Computed values

- Ni16CrSi7O32 (Cm, no. 8): r2SCAN+U ρ 4.94 g/cc, decomposition energy (negative if stable) 11 meV/atom
- TiIr2Zn (Fm-3m, no. 225): r²SCAN volume 14.1 A^3/atom
- K2TaNbO6 (P4/mmm), (201) surface: r²SCAN γ_surf 1.12 J m⁻²
- Ba4Ga2O7 (P21/c, no. 14), (100) slab: r²SCAN (remark: perhaps lowered by a distortion) γ_surf 0.60 J m⁻²
- Sr3Ce2O6 (C2/m): HSE06 computed E_g 2.64 eV
- In2TeSe (R3m, no. 160): r²SCAN formation enthalpy -0.56 eV/atom
- Zn2Ga2S5 (P21, no. 4): r²SCAN formation enthalpy -0.90 eV/atom
- Ba2Sr3O(O2)4 (C2, no. 5): derived from HSE06, and from the study of self-trapping (r2SCAN, with the carrier's self-interaction removed), with any spin-orbit correction computed bandgap with any SOC correction, minus the depth of the hole polaron level 1.90 eV